Calculated properties

According to vdW-DF3-opt1, a Bi_Te center (site 4 of 4) in rhombohedral Ge4Sb2Te7 (site fraction 1/28) has a calculated maximum gap around the Fermi energy of 0.369 eV and a calculated electronic gap between occupied and empty levels of 0.000 eV. At the WC level, an Au_Ti center in LiNbO3-type TiMgO3 (site fraction 1/8) (remark: doubtful) shows a calculated maximum gap around the Fermi energy of 1.322 eV. Measurements on undoped TiMgO3 (R-3) find a band gap of 3.7 eV (298 K). At the HISS level, a neutral V_O center (2-fold site) in MoK2O3S (C2/m, No. 12) (28-atom supercell) shows a calculated maximum gap around the Fermi energy of 2.925 eV and a calculated electronic gap between occupied and empty levels of 2.925 eV. According to HSE, a Te_Se center (site 3 of 3) in ordered Mg0.375Zn0.625S0.625Se0.375 (P3m1, No. 156) (site fraction 1/12) has a calculated maximum gap around the Fermi energy of 2.328 eV and a calculated electronic gap between occupied and empty levels of 2.328 eV. According to LDA, a neutral V_Cd center (next to 2 S and 2 Te) in ordered CdS0.75Te0.25 (P-4m2, No. 115) (32-atom supercell) (remark: doubtful: the moment doesn't fit the electron count, so bands are partly filled on this k-mesh) has a calculated maximum gap around the Fermi energy of 0.407 eV and a calculated electronic gap between occupied and empty levels of 0.000 eV. At the DD-r²SCANH level, a neutral V_O center (site 2 of 2) in TaScMg2O6 (R3, No. 146) (40-atom supercell) shows a calculated maximum gap around the Fermi energy of 3.745 eV and a calculated electronic gap between occupied and empty levels of 3.210 eV. At the HSE level, a Gd_Ca center in CaF2 (Fm-3m, No. 225) (site fraction 1/8) shows a calculated maximum gap around the Fermi energy of 8.615 eV, a calculated electronic gap between occupied and empty levels of 0.073 eV, a total spin moment per cell of 7.998 μ_B and a max. atomic spin moment m_s of 7.258 μ_B. Measurements on undoped CaF2 (Fm-3m) find a band gap of 12.5 eV. At the r²SCAN+D3(BJ)-ATM level, a neutral V_O center (site 1 of 2) in AuScOSe (P2_1, No. 4) (32-atom supercell) shows a calculated maximum gap around the Fermi energy of 0.819 eV and a calculated electronic gap between occupied and empty levels of 0.774 eV. According to HSE, a Li_Cd center (site 4 of 6) in ordered CdS0.5Te0.5 (Pm, No. 6) (site fraction 1/12) has a calculated maximum gap around the Fermi energy of 1.012 eV and a calculated electronic gap between occupied and empty levels of 0.000 eV. According to HSE06+D3(BJ), a neutral H interstitial in Y2GeCl2 (R-3m) (35-atom cell) has a calculated maximum gap around the Fermi energy of 0.348 eV and a calculated electronic gap between occupied and empty levels of 0.000 eV. According to HISS, a Se_S center (next to 2 Ag and 2 Ga) in Ga2AgS3I (Cm, No. 8) (site fraction 1/15) has a calculated maximum gap around the Fermi energy of 2.505 eV and a calculated electronic gap between occupied and empty levels of 2.505 eV. At the HSE level, an I_Te center (site 3 of 6) in ordered Cd0.25Zn0.75S0.25Te0.75 (Pm, No. 6) (site fraction 1/12) shows a calculated maximum gap around the Fermi energy of 1.670 eV and a calculated electronic gap between occupied and empty levels of 0.000 eV. At the r²SCAN+D3(BJ)-ATM level, a Ba_Sc center in orthorhombic perovskite AlScO3 (site fraction 1/8) shows a calculated maximum gap around the Fermi energy of 4.462 eV and a calculated electronic gap between occupied and empty levels of 0.226 eV. At the HSE level, a neutral As_In center in ordered In0.4Ga0.4Al0.2As (I-4m2, No. 119) (30-atom supercell) shows a calculated maximum gap around the Fermi energy of 0.620 eV and a calculated electronic gap between occupied and empty levels of 0.620 eV. According to HSE, SnPb3S4 (Amm2, No. 38) has a calculated maximum gap around the Fermi energy of 1.317 eV and a calculated electronic gap between occupied and empty levels of 1.317 eV. According to DD-r²SCANH, MgCu2SiSe4 (Pmn21) has a calculated maximum gap around the Fermi energy of 2.356 eV and a calculated electronic gap between occupied and empty levels of 2.356 eV. According to vdW-DF3-opt2, a Cl_F center (3-fold site) in beta-ZrBaF6 (site fraction 1/24) has a calculated maximum gap around the Fermi energy of 5.134 eV and a calculated electronic gap between occupied and empty levels of 5.134 eV. According to vdW-DF2, a Sb_As center in CuTl2AsO4 (P2_1, No. 4) (site fraction 1/4) has a calculated maximum gap around the Fermi energy of 1.804 eV and a calculated electronic gap between occupied and empty levels of 1.804 eV. At the HSE level, an Ag_Cd center in CdYbNa2Sb2 (Pmc2_1, No. 26) (site fraction 1/4) (remark: 4f levels left out) shows a calculated maximum gap around the Fermi energy of 0.845 eV and a calculated electronic gap between occupied and empty levels of 0.000 eV. At the HSE level, a Fe_Ir center in IrCa4O6 (R-3c, No. 167) (site fraction 1/4) shows a calculated maximum gap around the Fermi energy of 1.378 eV, a calculated electronic gap between occupied and empty levels of 1.186 eV, a total spin moment per cell of 5 μ_B and a max. atomic spin moment m_s of 2.023 μ_B. At the r²SCAN-L level, a Na_Cd center in stannite CdCu2GeSe4 (site fraction 1/4) shows a calculated maximum gap around the Fermi energy of 0.201 eV and a calculated electronic gap between occupied and empty levels of 0.000 eV. Measurements on undoped CdCu2GeSe4 (α, stannite type, I-42m) find a band gap of 1.29 eV. At the HSE06+D3(BJ) level, ZrSnSe4 (P21/m) shows a calculated maximum gap around the Fermi energy of 0.824 eV and a calculated electronic gap between occupied and empty levels of 0.824 eV. At the HSE level, Al2SrTe4 (I422, No. 97) shows a calculated maximum gap around the Fermi energy of 2.205 eV and a calculated electronic gap between occupied and empty levels of 2.205 eV. At the vdW-DF3-opt1 level, I substituting for Te (next to 3 As) in Sn2As2Te5 (P-3m1) (1 in 20) shows a calculated maximum gap around the Fermi energy of 0.261 eV and a calculated electronic gap between occupied and empty levels of 0.000 eV. According to RS-DDH, a Te_S center (site 2 of 3) in ordered Ga0.75Al0.25Se0.625S0.375 (P3m1, No. 156) (site fraction 1/9) has a calculated maximum gap around the Fermi energy of 2.020 eV and a calculated electronic gap between occupied and empty levels of 2.020 eV. At the HSE level, YLa3O6 (P-6m2, No. 187) shows a calculated maximum gap around the Fermi energy of 2.833 eV and a calculated electronic gap between occupied and empty levels of 2.833 eV. According to r²SCAN, a B_Ge center in SrBaGeS4 (P2_1/m, No. 11) (25% B doping) has a calculated maximum gap around the Fermi energy of 2.643 eV and a calculated electronic gap between occupied and empty levels of 0.000 eV. At the DD-RSH-CAM level, SnHf3O8 (P2, No. 3) shows a calculated maximum gap around the Fermi energy of 6.942 eV and a calculated electronic gap between occupied and empty levels of 6.942 eV. According to TM, ordered Sc0.625In0.25Al0.125N (C222, No. 21) has a calculated maximum gap around the Fermi energy of 0.904 eV and a calculated electronic gap between occupied and empty levels of 0.904 eV. At the LDA level, a neutral F interstitial in Cd4Hg2S5Te (C222) (24-atom cell) shows a calculated maximum gap around the Fermi energy of 0.329 eV and a calculated electronic gap between occupied and empty levels of 0.000 eV. According to GGA-PBEsol, a Ca_Sc center in BiScSr2O6 (P2_1/c, No. 14) (site fraction 1/4) has a calculated maximum gap around the Fermi energy of 2.194 eV and a calculated electronic gap between occupied and empty levels of 0.000 eV. According to HSE, a Si_Al center (site 2 of 2) in ordered Ga0.4Al0.6P (C2, No. 5) (site fraction 1/9) has a calculated maximum gap around the Fermi energy of 2.127 eV and a calculated electronic gap between occupied and empty levels of 0.000 eV.